Simulation summary

amorphous HfO2 between TiN(001) electrodes, O atom (bonded to 3 Hf at 2.12 to 2.42 Å and 1 Ti at 2.14 Å; 2.5 Å from the defect's centre; 2.2 Å into the amorphous HfO2 from the electrode's outer plane) at an O vacancy (4.3 Å into the amorphous HfO2 from the electrode's outer plane) in a stack
functional: LAK ΔSCF on r2SCAN geometries
remark: atoms' shifts narrowly missed their lab check; one small model of the interface; the stack has a lower, rebuilt form; the shift's zero is unsure by a few tenths of an eV
O 1s BE shift (reference: mean peak position in defect-free amorphous HfO2, 3–5.5 Å from the metal): -0.43 eV